Simulation summary

Task: estimate the rev-vdW-DF2 result for ordered Zr$_{0.5}$Ti$_{0.5}$Ni$_{2}$Te$_{3}$ (space group Pm).
Answer: ΔE$_{f}$ -0.50 eV/atom

Task: estimate the MACE-MPA-0 (machine-learned potential) result for AuNi$_{4}$ (space group Immm).
Answer: mean atomic volume 12.4 Å3/atom

Q: What does revTPSS give for pyrochlore Sc2Si2O7 (space group Fd-3m) (remark: doubtful: it includes the strain energy of another functional's geometry)?
A: The ΔE$_{f}$ is -3.19 eV/atom.

Task: estimate the HSE06+D3 result for C$_{6}$H$_{11}$NO$_{2}$ (space group Pna2$_{1}$) (at 8 GPa).
Answer: computed E$_{g}$^dir 6.311 eV

Q: What does HSE06 hybrid DFT give for Mn$_{4}$FeIr$_{3}$ (space group I4/mmm)?
A: The magnetic moment per atom is 2.17 μB per atom.

Q: What does SevenNet-0 (machine-learned potential) give for SrNi2Si2 (space group I4/mmm) (remark: without LO-TO splitting)?
A: The maximum zone-center phonon frequency (no LO-TO splitting) is 313 1/cm.

Task: estimate the DFT (PBEsol) result for Co2NiIn (space group P4/mmm).
Answer: ΔE$_{f}$ 0.15 eV/atom

Task: estimate the MACE-MPA-0 (machine-learned potential) result for Mg$_{2}$Pt$_{2}$ZnIn (space group P-4m2).
Answer: bulk modulus 73 GPa